Calculated properties

Crystal & Case & Theory & Remark & Result \\
\hline
Au on Si's site near the interface of pseudomorphic Si0.75Ge0.25 on Si(001) & 2.0 Å into the Si from interface 1, Si coordination 4 & DFT-HSE06 & one site in one model & thermodynamic charge-state transition energy (+1/0) from the valence band top of Si$_{0.75}$Ge$_{0.25}$ 0.05 eV; E$_{CBM}$(Si$_{0.75}$Ge$_{0.25}$) − ε(+1/0) 0.86 eV; ε(+1/0) − E$_{VBM}$, Si 0.31 eV; trap level depth E$_{c}$ − E$_{t}$ for the +1/0 transition, relative to E$_{c}$ of silicon 0.82 eV; thermodynamic charge-state transition energy (0/-1) from the valence band top of Si$_{0.75}$Ge$_{0.25}$ 0.37 eV; E$_{CBM}$(Si$_{0.75}$Ge$_{0.25}$) − ε(0/-1) 0.55 eV \\
interstitial H near the SiO$_{2}$/Si$_{0.75}$Ge$_{0.25}$(110) interface, with the Si$_{0.75}$Ge$_{0.25}$ strained to Si & Si$_{0.75}$Ge$_{0.25}$, 0.3 Å from interface 1, bonding to Si: 2 at charge +1, 1 at charge -1 & DFT-HSE06 & one site in one model; this method missed its lab check & thermodynamic charge-state transition energy (+1/-1) from the valence band top of Si$_{0.75}$Ge$_{0.25}$ 0.52 eV; E$_{CBM}$(Si$_{0.75}$Ge$_{0.25}$) − ε(+1/-1) 0.37 eV; E(+1/-1) − E$_{V}$, with E$_{V}$ of amorphous SiO$_{2}$ 4.33 eV; separation between the amorphous SiO$_{2}$ conduction-band edge and the +1/-1 trap level, E$_{C}$ − E$_{t}$ 3.14 eV \\
interstitial H defect in the near-interface region of a HfO$_{2}$/SiO$_{2}$/Si$_{0.75}$Ge$_{0.25}$(001) stack with the Si$_{0.75}$Ge$_{0.25}$ strained to match Si & 1.3 Å from the upper (001) face of Si$_{0.75}$Ge$_{0.25}$, interface 1, into amorphous SiO$_{2}$, bonded to 1 Si (charge +1) or 1 Si (charge -1) & DFT-HSE06 & one site in one model; a metastable level; its rebonding leaves an atom further out short of a bond; not converged with the cell's size; this method missed its lab check & thermodynamic charge-state transition energy (+1/0) from the valence band top of Si$_{0.75}$Ge$_{0.25}$ 0.14 eV; E$_{CBM}$(Si$_{0.75}$Ge$_{0.25}$) − ε(+1/0) 0.77 eV; E(+1/0) − E$_{V}$, with E$_{V}$ of amorphous SiO$_{2}$ 4.27 eV; separation between the amorphous SiO$_{2}$ conduction-band edge and the +1/0 trap level, E$_{C}$ − E$_{t}$ 3.21 eV; E(+1/0) − E$_{V}$, with E$_{V}$ of amorphous HfO$_{2}$ 3.60 eV; separation between the amorphous HfO$_{2}$ conduction-band edge and the +1/0 trap level, E$_{C}$ − E$_{t}$ 1.96 eV \\